DFT results

compound & symmetry & theory & ΔE$_{f}$ [eV atom⁻¹] & experiment \\
\hline
orthorhombic anhydrous cadmium sulfate & Cmcm & PBEsol & -1.43 & CdSO4 (Pmn21): formation enthalpy = -926.17 kJ/mol (298 K) \\